First-principles data

According to hybrid DFT (HSE06), Na2Li8U11W2O44 in P-1 has a computed VBM–CBM gap of 3.3 eV. At the r2SCAN+rVV10 level, KRh2Se4 in P2/m shows a computed VBM–CBM gap of 0.0 eV. According to hybrid DFT (HSE06), C17H17ClO4 in P-1 has a computed VBM–CBM gap of 3.3 eV. According to DFT (r2SCAN), Rb2SeO4 in Pnma has a computed VBM–CBM gap of 4.8 eV.